Simulation summary

SnSi5Ge6 in Cm, monoclinic (uniaxial strain ∥ [010]: -0.5%) was studied in PBEsol (remark: doubtful: the gap is so narrow that the bands may be inverted), where its mean electron effective mass equals 0.27 electron masses.
Na3CaLaSe4 in P-43m was studied in PBE, where its mean electron effective mass equals 0.86 electron masses.
Within PBEsol, SrAl2TiO6 in I-42m, tetragonal is found to have a mean electron effective mass of 1.32 electron masses.
Within LDA, Sn2GeSiO8 in I-4, tetragonal is found to have a mean electron effective mass of 0.23 electron masses.
KLi3H8N4 in I-4 was studied in LDA, where its mean electron effective mass equals 0.54 electron masses.
Ge2SbSe2I3 in Cmcm, orthorhombic was studied in LDA, where its mean electron effective mass equals 0.28 electron masses.
thortveitite (scandium pyrosilicate) in C2/m, monoclinic ((001) plane strained biaxially by +2%) was studied in LDA, where its mean electron effective mass equals 2.03 electron masses.
Within PBEsol, Al4PAs2Sb in Pmm2, orthorhombic (remark: doubtful) is found to have a mean electron effective mass of 0.28 electron masses.
B2NP in P-6m2, hexagonal (external pressure of 2 GPa) was studied in LDA, where its mean electron effective mass equals 0.10 electron masses.
Cd6S3Se2Te in P31m, trigonal was studied in PBE+D3(BJ), where its mean electron effective mass equals 0.08 electron masses.
Na2LaLuS4 in C2/m, monoclinic was studied in PBE (remark: doubtful), where its mean electron effective mass equals 0.63 electron masses.
Y2ScGaN4 in P2/m, monoclinic was studied in PBE, where its mean electron effective mass equals 0.22 electron masses.
PbCdBr4 in P2/m was studied in LDA, where its mean electron effective mass equals 0.64 electron masses.
MgCdSnGeO6 in R3, rhombohedral (+3% equibiaxial strain in (0001), other strain components zero) was studied in GLLB-SC, where its mean electron effective mass equals 0.27 electron masses.
Within r2SCAN, Y2HfTiO7 in Cm, monoclinic (external pressure of 2.5 GPa) is found to have a mean electron effective mass of 2.53 electron masses.
Zr2Br5Cl3 in P1, triclinic ((010) plane strained biaxially by -2.4%) was studied in PBE+D3(BJ), where its mean electron effective mass equals 2.83 electron masses.
potassium diiodoargentate(I) (KAgI2) in P-3m1, trigonal was studied in SCAN, where its mean electron effective mass equals 0.26 electron masses.
Within PBE, Mg3ZnTe4 in P-43m, cubic ((111) plane strained biaxially by +2%) is found to have a mean electron effective mass of 0.15 electron masses.
InNbC2 in P63mc was studied in PBEsol (remark: doubtful), where its mean electron effective mass equals 0.59 electron masses.
Ge2SSe in Pmn2_1, orthorhombic was studied in r2SCAN, where its mean electron effective mass equals 0.28 electron masses.
pyrargyrite silver orthothioantimonite in R3c, rhombohedral (-2.4% equibiaxial strain in (0001), other strain components zero) was studied in PW91 (remark: doubtful: the gap is so narrow that the bands may be inverted), where its mean electron effective mass equals 0.43 electron masses.
h-BN in P63/mmc (-1% biaxial strain in the (0001) plane) was studied in LDA, where its mean electron effective mass equals 0.50 electron masses.
Cu2GaAlTe4 in I-4, tetragonal (uniaxial strain ∥ [100]: +2.4%) was studied in PBE, where its mean electron effective mass equals 0.06 electron masses.
Hg2ZnTe3 in C2, monoclinic (uniaxial strain ∥ [100]: +1%, transverse dimensions constant) was studied in r²SCAN+SOC, where its mean electron effective mass equals 0.24 electron masses.